{"compound": "CoSnBr5F", "space_group": "P21", "method": "r²SCAN+U", "remark": "the magnetic order is undecided", "site magnetic moment (max.) [μB]": 2.56, "net magnetization [T]": 0.00, "energy advantage of parallel spin alignment over the best alternative arrangement [meV per magnetic atom]": 0.0}
{"compound": "C2 Hf1 Ta1", "space_group": "R-3m, #166", "method": "DFT-PBE", "cell volume per atom [A^3/atom]": 11.8}
{"compound": "Cd1 Mn1 O2", "space_group": "P4/mmm, #123", "system": "double counting: following, kelvin: 600", "method": "PBEsol+DMFT at 600 K, paramagnetic", "DMFT-calculated electronic gap of the paramagnet [eV]": 1.7, "largest screened local moment along one axis from paramagnetic DMFT [μB]": 4.9, "maximum root-mean-square z component of the instantaneous local moment in DMFT [μB]": 4.88}
{"compound": "Au1 Cl3 Li2", "space_group": "R-3m, #166", "method": "DFT-HSE06", "computed smallest valence-to-conduction band separation at the same k-point [eV]": 4.73}